First-principles data

Task: estimate the r2SCAN meta-GGA result for Cu as an interstitial at the interface of NiSi(101) on Si(111) (1.95×10¹⁴ per cm²) (remark: another sort of site lies lower; a lone dopant may differ; an idealized interface; this method failed its lab check).
Answer: energy relative to the main interface site (as an interstitial, in the interior of Si) 1.80 eV, energy relative to the main interface site (as an interstitial, in the interface) 0.00 eV, energy relative to the main interface site (as an interstitial, in the interior of NiSi) 1.83 eV and energy relative to the main interface site (in place of Ni, in the interior of NiSi) 0.49 eV

Q: What does r²SCAN+rVV10 with HSE06 band edges give for hexagonal AlN(10-10)/β-Ba$_{2}$TiO$_{4}$(010)?
A: The valence offset (film less substrate) is -0.24 eV and the conduction offset (film less substrate) is -0.36 eV.

Q: What does r²SCAN+rVV10 give for Pm-3m CsPbBr3(100) on Fdd2 Ba3P4(010)?
A: The work of separation is 0.87 J/m², the shortest distance across is 2.69 Å and the interface dipole is 1.51 eV.

Task: estimate the r²SCAN+rVV10 with HSE06 band edges result for Co(0001)/WO$_{3}$(001).
Answer: electron barrier 0.18 eV